Relaxed structures from a DFT study of Sr on La's site next to a vacancy of O in La2O3 (P-3m1); on the O site with 6 La at a mean 2.73 Å

They can include metastable forms, forms that only their symmetry keeps from distorting, and reference structures, such as a clean host or a free molecule. Many lattices were held, and may come from another functional. Learned potentials proposed many of the starting structures, and made any amorphous part.

A supercell with the defect (47 La, 71 O and 1 Sr atoms, net moment 1 μB), relaxed in HSE06:
119
Lattice="0 13.6321 0 11.8057 -6.816 0 0 -6.816 -12.254" pbc="T T T"
O 9.817 -10.218 -12.238
O 4.043 -6.85 -12.174
O 7.895 -6.821 -12.249
O 5.923 -3.402 -12.237
O 9.829 -3.423 -12.247
O 0.008 0.03 -12.247
O 3.927 0.03 -12.246
O 7.845 -0.005 -12.248
O 11.698 -0.033 -12.174
O 1.968 3.385 -12.241
O 5.912 3.393 -12.247
La 1.968 5.708 -10.757
La 11.707 -11.418 -10.71
La 5.897 -7.956 -10.735
La 9.842 -7.962 -10.745
La 4.034 -4.602 -10.71
La 7.908 -4.546 -10.732
La 5.9 -1.146 -10.745
La 9.843 -1.14 -10.736
La 1.968 -1.037 -10.689
La 0.004 2.291 -10.725
La 3.932 2.291 -10.725
La 7.833 2.27 -10.732
O 1.968 -5.614 -10.158
O 7.874 -9.097 -10.08
O 5.954 -5.687 -10.052
O 9.863 -5.686 -10.072
O 0.048 -2.298 -10.137
O 3.887 -2.297 -10.136
O 7.867 -2.281 -10.079
O 5.878 1.129 -10.072
O 9.787 1.129 -10.052
O 0.011 4.548 -10.073
O 3.925 4.548 -10.072
O 1.968 1.167 -10.036
O 11.775 -11.376 -8.315
O 5.902 -7.952 -8.279
O 9.853 -7.972 -8.327
O 3.966 -4.56 -8.315
O 7.897 -4.549 -8.286
O 5.889 -1.156 -8.326
O 1.968 -1.107 -8.286
O 9.839 -1.136 -8.28
O 0.009 2.286 -8.266
O 3.926 2.286 -8.266
O 7.844 2.268 -8.286
O 1.968 5.727 -8.336
La 0.002 -2.278 -7.655
La 3.934 -2.278 -7.654
La 7.867 -2.281 -7.652
La 7.875 4.535 -7.652
La 1.968 7.979 -7.663
La 5.935 -5.68 -7.621
La 9.863 -5.697 -7.637
La 5.878 1.119 -7.636
La 9.806 1.136 -7.621
La 1.967 1.154 -7.589
La 0.013 4.566 -7.641
La 3.922 4.566 -7.641
O 11.759 -6.851 -6.163
O 1.968 -3.44 -6.175
O 3.982 -0.036 -6.163
O 7.883 -6.825 -6.13
O 5.908 -3.41 -6.149
O 9.825 -3.395 -6.098
O 7.859 -0.009 -6.129
O 5.916 3.42 -6.098
O 9.834 3.406 -6.15
O 1.967 3.496 -6.131
O 0.017 6.837 -6.127
O 3.918 6.836 -6.128
La 9.85 -7.952 -4.62
La 3.94 -4.561 -4.614
La 7.891 -4.532 -4.61
La 11.804 -4.521 -4.581
La 1.968 -1.149 -4.606
La 5.891 -1.137 -4.62
La 9.806 -1.127 -4.637
La 3.937 2.295 -4.581
La 7.85 2.284 -4.61
La 11.801 2.255 -4.614
La 1.967 5.687 -4.613
La 5.935 5.688 -4.637
O 1.968 1.128 -4.093
O 9.853 -5.68 -3.955
O 3.939 -2.289 -3.979
O 7.859 -2.27 -3.956
O 11.782 -2.233 -3.965
O 5.888 1.136 -3.955
O 9.824 1.145 -3.971
O 7.882 4.546 -3.956
O 11.802 4.527 -3.979
O 3.959 4.583 -3.965
O 5.917 7.96 -3.972
O 1.968 7.943 -3.936
O 7.882 -4.536 -2.172
O 11.782 -4.477 -2.155
O 1.968 -1.222 -2.194
O 5.891 -1.136 -2.177
O 9.805 -1.116 -2.187
O 3.96 2.339 -2.155
O 7.859 2.28 -2.171
O 11.8 2.265 -2.175
O 5.935 5.7 -2.187
O 9.85 5.68 -2.177
O 3.942 9.081 -2.175
O 1.968 5.633 -2.127
La 11.724 -2.229 -1.568
Sr 1.968 1.072 -1.561
La 4.017 4.587 -1.568
La 9.861 -5.674 -1.52
La 3.928 -2.281 -1.53
La 7.847 -2.265 -1.516
La 5.88 1.142 -1.52
La 9.822 1.156 -1.519
La 7.894 4.551 -1.516
La 1.968 7.945 -1.51
La 5.919 7.972 -1.52
La 0.007 11.351 -1.53
